compound & symmetry & theory & average volume per atom [Å³ per atom] \\
\hline
cubic AlPtV6 & Pm-3, no. 200 & hybrid DFT (HSE06) & 13.4 \\